When YPt2Ge [Pnma] is calculated with r²SCAN, the 4p orbital population per Ge atom (occupied states) is 3.0 and the normalized first moment of the occupied Ge 4p projected density of states about E_F is -4.35 eV.